DFT results

crystal & space group & case & method & remark & result \\
\hline
monoclinic ordered Cd0.75Zn0.25Se & Cm & - & PBEsol & - & electron effective mass m* 0.06 mₑ \\
monoclinic BiS3Sb & Cm & - & HSE06@PBE & - & calculated band-gap energy 1.22 eV \\
hexagonal Gd2O3 & P-3m1 & (0001) surface, 5.8 Å film & LDA & - & surface energy per unit area 1.05 J/m² \\
CaF2-type NiSi2 (111) surface & - & thickness t = 9.3 Å & PBE & doubtful: it includes the strain energy of another functional's geometry & surface energy per unit area 0.98 J/m² \\
rhombohedral BiFeO3 & R3c & neutral vacant Bi site, 30-atom supercell, referenced to the pure elements & r2SCAN & doubtful & ΔEf 5.07 eV \\
tetragonal Al4Ni3Pt (110) surface & P4/mmm & thickness t = 10.2 Å & PBEsol & - & surface energy per unit area 1.64 J/m² \\
monoclinic Ge2HfO8Zr & P2 & - & SevenNet-0 (machine-learned potential) & - & V/N 12.6 Å³ per atom \\
ordered Mg0.5Zn0.5Se & - & film with its surfaces parallel to the (11-20) planes, thickness ~10 Å, Te replacing the outermost Se atoms & HSE06@PBE & - & ionization energy 6.31 eV \\